DFT results

gaseous InMe2(nBu) (name: butyldimethylindium) was studied in binary-encounter-Bethe (BEB) theory on Hartree-Fock orbitals with an ωB97M-V threshold (remark: not checked against measurements), where its σ_max (total electron-impact ionization) equals 21.0 Å² and its position of the maximum in the electron ionisation cross-section equals 74 eV. Within binary-encounter-Bethe (BEB) theory on Hartree-Fock orbitals with an ωB97M-V threshold, gaseous ZrBr3 (name: zirconium tribromide) (remark: not checked against measurements; Hartree-Fock's electronic state may differ from DFT's) is found to have a σ_max (total electron-impact ionization) of 15.7 Å² and a position of the maximum in the electron ionisation cross-section of 63 eV. gaseous Ta(NtBu)(NH2) (name: amido(tert-butylimido)tantalum) was studied in binary-encounter-Bethe (BEB) theory on Hartree-Fock orbitals with an ωB97M-V threshold (remark: not checked against measurements; Hartree-Fock's electronic state may differ from DFT's), where its σ_max (total electron-impact ionization) equals 20.9 Å² and its position of the maximum in the electron ionisation cross-section equals 70 eV. gaseous TiCl(NH2)2 (name: diamidochlorotitanium) was studied in binary-encounter-Bethe (BEB) theory on Hartree-Fock orbitals with an ωB97M-V threshold (remark: not checked against measurements; Hartree-Fock's electronic state may differ from DFT's), where its σ_max (total electron-impact ionization) equals 11.9 Å² and its position of the maximum in the electron ionisation cross-section equals 74 eV. gaseous CoCl(CO)3 (name: tricarbonylchlorocobalt) was studied in binary-encounter-Bethe (BEB) theory on Hartree-Fock orbitals with an ωB97M-V threshold (remark: not checked against measurements; Hartree-Fock's electronic state may differ from DFT's; a ground state's spin is unsure), where its σ_max (total electron-impact ionization) equals 12.8 Å² and its position of the maximum in the electron ionisation cross-section equals 95 eV. gaseous SeMe(SH) (name: methyl(sulfanyl)selenium) was studied in binary-encounter-Bethe (BEB) theory on Hartree-Fock orbitals with an ωB97M-V threshold (remark: not checked against measurements), where its σ_max (total electron-impact ionization) equals 11.2 Å² and its position of the maximum in the electron ionisation cross-section equals 62 eV. Within binary-encounter-Bethe (BEB) theory on Hartree-Fock orbitals with an ωB97M-V threshold, gaseous RuMe2 (name: dimethylruthenium) (remark: not checked against measurements; Hartree-Fock's electronic state may differ from DFT's) is found to have a σ_max (total electron-impact ionization) of 12.4 Å² and a position of the maximum in the electron ionisation cross-section of 72 eV. gaseous NiCl2(thf) (name: dichloro(tetrahydrofuran)nickel) was studied in binary-encounter-Bethe (BEB) theory on Hartree-Fock orbitals with an ωB97M-V threshold (remark: not checked against measurements; Hartree-Fock's electronic state may differ from DFT's), where its σ_max (total electron-impact ionization) equals 19.3 Å² and its position of the maximum in the electron ionisation cross-section equals 80 eV. Within binary-encounter-Bethe (BEB) theory on Hartree-Fock orbitals with an ωB97M-V threshold, gaseous InF3(SMe2) (name: (dimethyl sulfide)trifluoroindium) (remark: not checked against measurements) is found to have a σ_max (total electron-impact ionization) of 14.1 Å² and a position of the maximum in the electron ionisation cross-section of 96 eV. Within binary-encounter-Bethe (BEB) theory on Hartree-Fock orbitals with an ωB97M-V threshold, gaseous AuCl (name: gold monochloride) (remark: not checked against measurements; its ionization threshold is unsure; Hartree-Fock's electronic state may differ from DFT's) is found to have a σ_max (total electron-impact ionization) of 9.53 Å² and a position of the maximum in the electron ionisation cross-section of 72 eV. gaseous IrCl3Br (name: bromotrichloroiridium) was studied in binary-encounter-Bethe (BEB) theory on Hartree-Fock orbitals with an ωB97M-V threshold (remark: not checked against measurements; Hartree-Fock's electronic state may differ from DFT's; a ground state's spin is unsure), where its σ_max (total electron-impact ionization) equals 16.5 Å² and its position of the maximum in the electron ionisation cross-section equals 73 eV. gaseous InEt2(hmds) (name: (bis(trimethylsilyl)amido)diethylindium (INCA-1)) was studied in binary-encounter-Bethe (BEB) theory on Hartree-Fock orbitals with an ωB97M-V threshold (remark: not checked against measurements), where its σ_max (total electron-impact ionization) equals 40.3 Å² and its position of the maximum in the electron ionisation cross-section equals 74 eV.